We ran r2SCAN meta-GGA on LaAgPd5ThS8 (space group Pmmm) and found that its magnetic moment per atom is 0.0 μB/atom. When Cs2Tl2Pb (space group C2/c, #15) is calculated with r2SCAN meta-GGA, the magnetic moment per atom is 0.0 μB/atom. We ran r2SCAN meta-GGA on Ca2Sc2O5 (space group Pnma, #62) and found that its magnetic moment per atom is 0.0 μB/atom. We ran GGA-PBEsol on Nb2S (space group P4/nmm, #129) and found that its magnetic moment per atom is 0.0 μB/atom. We ran r2SCAN meta-GGA on V2MoO8 (space group Cm, #8) and found that its magnetic moment per atom is 0.0 μB/atom. When Ba2LaBO5 (space group I4/mcm) is calculated with HSE06 hybrid DFT, the magnetic moment per atom is 0.0 μB/atom. We ran HSE06+D3 on CsGaAl2As2Te2 (space group I-4m2, #119) and found that its magnetic moment per atom is 0.0 μB/atom. We ran r2SCAN+rVV10 on Pd2Cd3 (space group P4132) and found that its magnetic moment per atom is 0.0 μB/atom. When LiAgAu2Ti2O6 (space group C2, #5) is calculated with r2SCAN meta-GGA, the magnetic moment per atom is 0.0 μB/atom. When Ti5N6 (space group Cmme, #67) is calculated with GGA-PBEsol, the magnetic moment per atom is 0.0 μB/atom. When Ni3Al9O16 (space group P1, #1) is calculated with r2SCAN meta-GGA (remark: the magnetic order is undecided), the magnetic moment per atom is 0.0 μB/atom. When In3AlSb4 (space group P-43m) is calculated with r2SCAN+rVV10, the magnetic moment per atom is 0.0 μB/atom.